Simulation summary

We ran r²SCAN+rVV10 on a stack of MoSe2, MoSe2 and WSe2 (bottom to top) in AbA BcB AbA stacking (site letters run upward, cations lowercase and anions uppercase, layers constrained to equal in-plane lattice constants) (remark: not checked against measurements) and found that its a is 3.303 Å, its biaxial strain Δa/a_0 of the MoSe2 sheet is 0.01 %, its biaxial strain Δa/a_0 of the WSe2 sheet is -0.02 %, its layer-layer binding energy per vdW interface is 21.62 meV Å⁻², its ΔV (top vacuum − bottom vacuum) is 35.1 mV and its 2D sheet polarization normal to the plane (positive toward the top) is 0.311 pC/m.
When the gas-phase dissociation GeEtCl → GeEt + Cl is calculated with B2GP-PLYP-D3(BJ)//ωB97X-D3(BJ) (remark: not checked against measurements), the BDE(0 K) is 4.14 eV.
When an O atom (bonded to 2 In and 2 Zn; 2.94 Å from the defect) at an O vacancy holding one H (charge +1; as H on metal; the missing O was bonded to 3 In and 1 Zn; nearest metals Zn at 1.9 Å, In at 2.2 Å, In at 2.6 Å, In at 2.7 Å and Zn at 2.7 Å) in amorphous InZnO_x (In/Zn = 1/1) is calculated with r²SCAN (remark: such values missed their lab check; a learned potential made the glass; the sign means little, as η is near 1), the ¹⁷O quadrupole coupling constant (C_Q) is 1.54 MHz and the EFG tensor asymmetry is 0.94.
We ran LAK on r²SCAN geometries on a Zn atom (bonded to 4 O; 3.05 Å from the defect) (the higher in coupling of 2 such) at an O vacancy holding two H (charge 0; as two H on metals; the missing O was bonded to 2 Ga and 1 Zn; nearest metals Ga at 1.9 Å, Zn at 1.9 Å, Ga at 2.2 Å, Ga at 2.8 Å and In at 3.6 Å) in amorphous In-Ga-Zn oxide (In:Ga:Zn = 2:1:1) (remark: such values missed their lab check; a learned potential made the glass; includes a lasting rearrangement of the glass) and found that its ⁶⁷Zn quadrupolar coupling constant C_Q is 22.9 MHz.
We ran HSE06-D3(BJ)//r²SCAN+rVV10 on the reaction NH3(g) + CH3* → NH2* + CH4(g) (exchange with a surface group; the molecule's H atom bonds to the surface group's C atom, and the rest of the molecule stays on the surface) at a surface In atom on H-precovered InN(0001), reaction site excepted (3/4 ML H, with an H-terminated In neighbour, 1.30 nm² supercell) (remark: not checked against measurements) and found that its reactant adsorption energy (negative if bound) is -1.62 eV, its energy of the separated products relative to the separated reactants is -0.74 eV, its ΔE_rxn from the separated reactants to the adsorbed products, prior to desorption is -1.12 eV and its desorption energy of the volatile product is 0.38 eV.
We ran r²SCAN-D4/SMD//B3LYP-D4 on the aq. reaction producing Si(OH)2(CH3)2 + SiH3(OH) from Si(OH)(CH3)2(OSiH3) + H2O (1 M undissociated species in pure water, implicit solvent only) (remark: checked against only a few measurements) and found that its Gibbs free energy of reaction at 25 °C is 6.5 kJ mol⁻¹.
When a substitutional tungsten impurity at the aluminum site in Ni2Al3 (space group P-3m1) (aluminum site, Wyckoff 1a) is calculated with r²SCAN, the ΔV_rel, 180-site supercell is 4.0 Å3, the separation between the defect atom and its nearest Ni neighbour is 2.42 Å and the Bader charge of the W defect atom is 0.43 e.
When a 5-layer stack of BN in Ab Bc Ab Ba Ac stacking (registry given bottom first, anions in caps) is calculated with DFT-LDA (remark: not checked against measurements), the vertical distance between the adjacent surface atomic planes of layers 1 and 2, counted from the bottom is 3.226 Å, the vertical distance between the adjacent surface atomic planes of layers 2 and 3, counted from the bottom is 3.227 Å, the vertical distance between the adjacent surface atomic planes of layers 3 and 4, counted from the bottom is 3.248 Å and the vertical distance between the adjacent surface atomic planes of layers 4 and 5, counted from the bottom is 3.223 Å.
When an O vacancy near the interface of amorphous HfO2 on amorphous In2O3 (4.2 Å into the amorphous HfO2 from interface 2, at a site bonded to 3 Hf) is calculated with HISS (remark: one site in one model; shallow levels aren't counted; a lower structure may be missing), the stable defect charge from VBM to CBM of amorphous In2O3 is 2 e.
When a Zn atom (bonded to 4 O; 3.63 Å from the defect) at interstitial H (charge +1; as a hydroxyl; nearest metals Zn at 2.4 Å, In at 2.5 Å, Ga at 2.6 Å, Ga at 2.9 Å and In at 2.9 Å) in amorphous In-Ga-Zn oxide (In:Ga:Zn = 3:1:2) is calculated with r²SCAN (remark: not checked against measurements; a learned potential made the glass; includes a lasting rearrangement of the glass; without the cell's charged background, about 0.2 eV higher per unit of positive charge; with the core hole its sign may differ), the Zn 1s XPS binding energy shift (initial-state approximation) referenced to the mean of all Zn sites in the defect-free film is 0.26 eV and the initial-state ΔBE(Zn 1s) vs. the same atom without the defect is 0.07 eV.
When In on C's site in 3C-SiC (space group F-43m) (charge +2, 3 unpaired electrons) is calculated with r²SCAN, the d_In–Si (4 nearest Si) is 2.35 Å and the k_stretch(In–Si) for the 4 nearest Si atoms is 12.3 eV/Å².
We ran ωB97M-V/C-PCM//B3LYP-D4 on the aqueous cleavage of the Si-N bond of SiF3-N(SiH3)2 (a cluster model of silicon nitride) by water (3 further explicit waters, in pure water, associative path) (remark: this method missed its lab check; the change with temperature is unreliable; ωB97M-V's Si-N barriers are far below those from measured etch rates) and found that its log10 of the per-bond transition state theory rate in s⁻¹ at 80 °C in pure H2O is 5.0 and its log10 of the per-bond transition state theory rate in s⁻¹ at 160 °C in pure H2O is 4.7.
When the gas-phase reaction RhCp(CO)2 → Rh(CO)2 + Cp is calculated with r²SCAN-D4//PBE0-D3(BJ) (remark: not checked against measurements), the enthalpy of reaction at 298 K is 364.7 kJ mol⁻¹.
When a single interstitial In atom in a-SiO2 (total charge +1, E_F halfway between the band edges, sample mean over cells with the metal at each cell's lowest-energy site) is calculated with DD-PBE0 on r²SCAN geometries (remark: not checked against measurements; a learned potential made the glass), the insertion energy relative to an isolated In atom is -2.33 eV.
We ran ωB97M-V//ωB97X-D3(BJ) on the dissociation of an isolated Zn(allyl) molecule into atomic zinc and an allyl radical (remark: not checked against measurements) and found that its BDE(0 K) is 0.03 eV.
We ran r²SCAN+rVV10 on Y on the Zr sublattice paired with a missing O atom at the 180° ferroelectric domain wall on (100) in polar orthorhombic (Pca2₁) ZrO2 (with the tetragonal pattern reversed and the polar layers in register, charge +1, defect at (0, 0, 0) and (0.25, -0.25, -0.25) of the non-polar parent's cell, 3-fold O site, one defect per 51 Å² of wall) (remark: not checked against measurements; the wall slides freely from some places; the wall is held partway through a step, so it depends on the defects' spacing; uncorrected for its images' field, which can attract the wall) and found that its energy of attraction between the defect and the domain wall (negative if they repel) is 0.858 eV.
When a substitutional hafnium impurity at the silicon site adjacent to a missing oxygen atom in quartz (silicon(IV) oxide) (space group P3221) (total magnetic moment 0 μB for q = 0 and 1 μB for q = -1) is calculated with DD-r²SCAN (remark: the same atoms are lower as another defect; such values missed their lab check), the E(q = 0, R_eq of q = -1) − E(q = 0, R_eq of q = 0) is 1.10 eV, the Huang–Rhys factor for lattice relaxation after the charge-state change -1 → 0, evaluated in charge state 0 is 25, the ħω_eff, charge state q = 0, along the 0/-1 configuration coordinate is 34 meV, the E(q = -1, R_eq of q = 0) − E(q = -1, R_eq of q = -1) is 1.08 eV, the Huang–Rhys factor for lattice relaxation after the charge-state change 0 → -1, evaluated in charge state -1 is 24 and the ħω_eff, charge state q = -1, along the 0/-1 configuration coordinate is 35 meV.
We ran r²SCAN+rVV10 on an unsupported 8-cation-layer Hf0.5Zr0.5O2 (001) slab cleaved from the monoclinic P21/c phase (alternating Hf and Zr planes, 2 O per surface per 27 Å² cell replaced by 2 F each) (remark: the same calculation in HSE06 missed its lab check; the k-mesh can miss a band edge) and found that its ionisation energy I from bulk E_v at the face with higher E_vac is 9.47 eV and its E_vac − E_VBM(bulk) on the side with the lower vacuum level is 9.38 eV.
We ran LAK on r²SCAN geometries on an O atom (bonded to 4 Zn; 3.86 Å from the defect) at an O vacancy (charge +2; the missing O was bonded to 2 In and 2 Zn; nearest metals In at 1.6 Å, Zn at 2.8 Å, In at 2.8 Å, Zn at 3.2 Å and Zn at 3.2 Å) in amorphous InZnO_x (In/Zn = 1/3) (remark: such values missed their lab check; a learned potential made the glass; includes a lasting rearrangement of the glass) and found that its ¹⁷O quadrupole coupling constant (C_Q) is -1.37 MHz.
We ran r²SCAN on a substitutional palladium impurity at the aluminum site in B3 aluminium arsenide (remark: this charge state isn't settled) and found that its nearest-neighbour Pd–As distance, charge state +1 is 2.43 Å, its distance of the Pd atom from the lattice site, charge +1 is 0.21 Å, its nearest-neighbour Pd–As distance, charge state 0 is 2.46 Å, its distance of the Pd atom from the lattice site, charge 0 is 0.11 Å, its nearest-neighbour Pd–As distance, charge state -1 is 2.45 Å and its distance of the Pd atom from the lattice site, charge -1 is 0.17 Å.
We ran GGA-PBEsol on Pt2Mo-type VNi2 (space group Immm) (structure optimized with r2SCAN, axes chosen so that c > b > a) and found that its ballistic conductance per unit area across the (111) plane is 1.34 ×10¹⁵ S/m².
When the gas-phase ion-pair formation e⁻ + InCpMe → InMe⁺ + Cp⁻ + e⁻ is calculated with ωB97M-V//ωB97X-D3(BJ) (remark: not checked against measurements), the thermodynamic threshold energy at 0 K is 6.77 eV.
When AlH(CH3)Cl* → AlHCl* + CH3* on Al-terminated γ-TiAl(110) is calculated with rev-vdW-DF2, the Al–C distance in the transition state, breaking bond is 2.49 Å, the imaginary frequency of the transition state (magnitude, rigid slab) is 38 cm^-1, the Q_ads^TS (Bader, net) is -1.21 e and the ZPVE correction to the forward barrier height is -0.03 eV.
When a Ga atom (bonded to 4 O; 3.88 Å from the defect) at interstitial H (charge +1; as a hydroxyl; nearest metals Zn at 2.4 Å, In at 2.6 Å, In at 2.7 Å, Zn at 2.9 Å and Zn at 3.0 Å) in amorphous InGaZnO4 (cooled at 3 K/ps) is calculated with r²SCAN (remark: not checked against measurements; a learned potential made the glass; without the cell's charged background, about 0.2 eV higher per unit of positive charge; with the core hole its sign may differ), the Ga 1s XPS binding energy shift (initial-state approximation) referenced to the mean of all Ga sites in the defect-free film is 0.04 eV and the initial-state ΔBE(Ga 1s) vs. the same atom without the defect is 0.03 eV.